First-principles data

K2NiF4-type Rb2MgF4 (space group I4/mmm, #139); r2SCAN+D3(BJ); formation energy per atom: -3.4 eV per atom
La3In2Al (space group P-3m1); DFT (PBEsol); formation energy per atom: -0.5 eV per atom
trigonal Ru2Al3 (space group P-3m1, #164); optB88-vdW; formation energy per atom: -0.5 eV per atom
AgGeTaO5 (space group C2/c); DFT (PBEsol); formation energy per atom: -1.9 eV per atom
Rb4SeTe (space group R-3m); RPA@r2SCAN; formation energy per atom: -1.2 eV per atom
Hf2S3Te (space group P3m1); rSCAN (remark: doubtful: it includes the strain energy of another functional's geometry); formation energy per atom: -1.6 eV per atom
AgYAl4 (space group Immm); DFT (PBEsol); formation energy per atom: -0.2 eV per atom
orthorhombic SnCSi (space group Imm2, #44); r2SCAN+SOC; formation energy per atom: 0.6 eV per atom
trigonal TiHfAu (space group P-3m1, #164); vdW-DF-cx; formation energy per atom: -0.2 eV per atom
trigonal SrMgSbH (space group P3m1, #156); MACE-MPA-0 (machine-learned potential); formation energy per atom: -0.7 eV per atom
Hf6Nb2MoIn3 (space group Cmmm); HSE06 hybrid DFT; formation energy per atom: -0.2 eV per atom
cubic VRh (space group Pm-3m, #221); DFT-LDA; formation energy per atom: -0.1 eV per atom
LaCd2HgSi (space group I4mm); HSE06 hybrid DFT; formation energy per atom: -0.4 eV per atom
La2NiPdMn2Ge4 (space group C222); HSE06 hybrid DFT (remark: doubtful); formation energy per atom: -0.8 eV per atom
tetragonal NiAg3 (space group P4/mmm, #123); PET-OMat-S (machine-learned potential); formation energy per atom: 0.1 eV per atom
cubic ordered Mg0.25Hg0.75Se (space group P-43m, #215); DFT (PBEsol); formation energy per atom: -0.4 eV per atom
trigonal ordered Hf1.5Ti0.5CSi (space group P3m1, #156); r2SCAN meta-GGA; formation energy per atom: -0.9 eV per atom
rhombohedral MgPb4SSe4 (space group R3m, #160); DFT-LDA; formation energy per atom: -0.4 eV per atom
rhombohedral TiNiSi4 (space group R-3m, #166); DFT (PBEsol); formation energy per atom: -0.4 eV per atom
Rb3ZnF6 (space group P-1); r2SCAN meta-GGA; formation energy per atom: -2.6 eV per atom
hexagonal ScSnN (space group P-6m2, #187); r2SCAN-L; formation energy per atom: -0.8 eV per atom
orthorhombic Mn4Zn3GaPb4 (space group Amm2, #38); AM05 (remark: not the ground state; doubtful: it includes the strain energy of another functional's geometry); formation energy per atom: 0.2 eV per atom
monoclinic ordered KLu2Ta0.5Nb0.5O6 (space group Cm, #8); SevenNet-l3i5 (machine-learned potential); formation energy per atom: -3.1 eV per atom
cubic TaMo (space group Fd-3m, #227); RPA@r2SCAN; formation energy per atom: -0.1 eV per atom
tetragonal ZrZnAl2 (space group P4/mmm, #123); DFT (PBEsol); formation energy per atom: -0.5 eV per atom
rhombohedral MgTiN2 (space group R-3m, #166); HSE06 hybrid DFT (remark: doubtful: it includes the strain energy of another functional's geometry); formation energy per atom: -1.5 eV per atom
rhombohedral YCu2Al (space group R-3m, #166); SCAN; formation energy per atom: -0.5 eV per atom
rhombohedral ordered Mg0.25Hg0.25Zn0.5S (space group R3m, #160); r2SCAN-L (remark: doubtful: it includes the strain energy of another functional's geometry); formation energy per atom: -0.9 eV per atom
tetragonal GaTaO4 (space group I4_1md, #109); r2SCAN meta-GGA; formation energy per atom: -2.6 eV per atom
tetragonal NaBaAgGeSe4 (space group I-4, #82); HSE06 hybrid DFT; formation energy per atom: -1.0 eV per atom
monoclinic Rh3PtGa2 (space group P2/m, #10); MACE-MPA-0 (machine-learned potential); formation energy per atom: -0.5 eV per atom
trigonal LaMgNi2Ga2 (space group P-3m1, #164); r2SCAN+rVV10; formation energy per atom: -0.5 eV per atom